compound  symmetry  system  functional  remark  result
Zn4SiGe3O12  R3  -  GGA-PBEsol  -  mean electronic dielectric constant ε_∞ 4.621; n_avg (long-wavelength limit, mean over directions) 2.150; birefringence (n_e − n_o) -0.023
iron germanide (FeGe2)  I4/mcm  Co incorporated on the Fe sublattice, 1 of 8 replaced  PET-OMat-S (machine-learned potential)  -  substitution energy -0.04 eV
Be12W  I4/mmm  neutral Be-on-W antisite, 52-atom cell, W-rich  HSE  doubtful: it includes the strain energy of another functional's geometry  ΔE_f 2.63 eV
PtTe  R-3m  Mg substituting for Pt, 7.14% Mg  r²SCAN+rVV10  -  lattice constant a 3.996 Å; unit cell dimension c 20.11 Å; doped-site bond distance d_avg, averaged over the 6 nearest neighbours 2.797 Å; relative change in volume per atom 1.126 %
Mg2BN2Br  C2/c  (001) surface, 12.2 Å film  r²SCAN  -  EA 2.45 eV
Sc4SeS3  Pm-3m  neutral Se vacancy, 32-atom cell  OFR2  -  DOS within ~0.4 eV of E_F 0.607 states/eV per atom
Gd2S3-type Sc2O3  -  (100) face, 8.4 Å slab  mBEEF  doubtful: it includes the strain energy of another functional's geometry  surface energy 0.65 J m⁻²
YAgTeS  Cmm2  -  GGA-PBEsol  -  heat of formation -1.13 eV/atom
ZnAlAsSe  R3m  (11-20) face, 4.0 Å slab  HSE  -  EA 2.97 eV
intermetallic RhCo4Pt3  C2/m  (010) face, 5.3 Å slab  r²SCAN  -  magnetic moment per atom 1.32 μB per atom
intermetallic Ba3Sn8Bi  P3m1  Pb incorporated on the Sn sublattice (next to 6 Sn), with 12.5% lead  r²SCAN  -  lattice constant a 6.527 Å; unit cell dimension c 10.87 Å; doped-site bond distance d_avg, averaged over the 6 nearest neighbours 3.310 Å; relative change in volume per atom 1.556 %
half-Heusler TiPtGe  F-43m  Bi incorporated on the Pt sublattice, with 25% bismuth  mTASK  doubtful: the moment doesn't fit the electron count, so bands are partly filled on this k-mesh  total spin moment m_s of the cell 4.781 μB; largest atomic spin magnetic moment 1.060 μB
Sn2Te2Se  R-3m  -  rVV10  without LO-TO splitting  ω_max(Γ) 153 cm^-1
AlSCl  P3m1  sheet, 3 layers  vdW-DF-C09  doubtful  VBM depth below vacuum 7.50 eV
intermetallic RhCo  I4_1/amd  (110) face, 6.4 Å slab  r²SCAN+rVV10  -  DOS within ~0.2 eV of E_F 0.850 states/eV per atom; degree of spin polarisation around E_F -62.18 %; largest atomic spin magnetic moment 2.287 μB
intermetallic ScZr4In  Cmmm  (010) face, 7.1 Å slab  PET-OMat-S (machine-learned potential)  doubtful  surface energy 1.60 J m⁻²